DFT results

crystal & case & functional & remark & E_form from 0.125 perovskite-type CaTiO3 and 0.875 perovskite-type CaZrO3 [meV per formula unit] \\
\hline
perovskite cell of 8 CaTiO3 units with 7 of its titanium atoms replaced by zirconium & one quasi-random realization, no residual stress & LDA & not checked against measurements & 40.1 \\